formula & case & method & remark & result \\
\hline
Cl2 adsorbed on Ge(100)-(2×1), with one H on each dimer atom & coverage 0.78 per nm², intact & r2SCAN+rVV10 & at best metastable, as a reacted form is lower in r2SCAN+rVV10 & shortest adsorbate–surface Cl–H distance 1.96 Å; largest change in chlorine-chlorine bond length on adsorption 0.092 Å \\
atomic Cl adsorbed on α-cristobalite SiO2(101) with 4.9 Si-H per nm² & coverage 0.61 per nm² & r2SCAN+rVV10 & at best metastable, as a reacted form is lower in r2SCAN+rVV10 & shortest adsorbate–surface Cl–H distance 1.50 Å \\
Cl$_2$ on 2×1-reconstructed Si$_{0.5}$Ge$_{0.5}$(100) with both atoms of each dimer capped by one H & coverage 0.82 per nm², intact & r2SCAN+rVV10 & one random arrangement of the alloy; at best metastable, as a reacted form is lower in r2SCAN+rVV10 & shortest adsorbate–surface Cl–H distance 2.02 Å; largest change in chlorine-chlorine bond length on adsorption 0.075 Å \\